Computed values

hexagonal WV4C5 (space group P-6m2) was studied in mBEEF, where its density of states within about 0.2 eV of the Fermi energy equals 0.887 states/eV per atom. Within r²SCAN, orthorhombic Ti4W3Al (space group Pmmm) is found to have a density of states within about 0.2 eV of the Fermi energy of 0.999 states/eV per atom. Within WC, SrPd2As2 (space group I4/mmm) is found to have a density of states within about 0.2 eV of the Fermi energy of 0.394 states/eV per atom. LaCuIn (space group P63/mmc) was studied in r²SCAN (remark: doubtful: it relaxed to a cell whose proportions differ from the given one's by over 8%), where its density of states within about 0.2 eV of the Fermi energy equals 0.933 states/eV per atom, its G_Hill equals 22.90 GPa, its Young's modulus (Voigt–Reuss–Hill average) equals 60.81 GPa, its single-crystal elastic constant C11 equals 114.7 GPa, its single-crystal elastic constant C12 equals 59.99 GPa and its single-crystal elastic constant C13 equals 45.62 GPa. orthorhombic InBPAs (space group Pmm2) was studied in r2SCAN+D4, where its density of states within about 0.2 eV of the Fermi energy equals 0.019 states/eV per atom. Within LDA, tetragonal HgHf2Ti (space group P4/mmm) (remark: doubtful) is found to have a density of states within about 0.2 eV of the Fermi energy of 0.882 states/eV per atom. Within WC, hexagonal ScRuGa (space group P-62m) is found to have a density of states within about 0.2 eV of the Fermi energy of 0.571 states/eV per atom. monoclinic Ag2Cu3Al2 (space group C2/m) was studied in optB88-vdW, where its density of states within about 0.2 eV of the Fermi energy equals 0.255 states/eV per atom.